DFT results

Crystal & Symmetry & Theory & Remark & Formation enthalpy [eV/atom] \\
\hline
SnSTe & P2/m & HSE06 & doubtful: it includes the strain energy of another functional's geometry & -0.2 \\
NbTaW$_4$CN$_5$ & Pm & optB88-vdW & doubtful: it includes the strain energy of another functional's geometry & -0.6 \\
Pd$_6$AlSn & Amm2 & GGA-PBEsol & - & -0.6 \\
ScPtCu$_2$ & P4/mmm & AM05 & doubtful: it includes the strain energy of another functional's geometry & -0.5 \\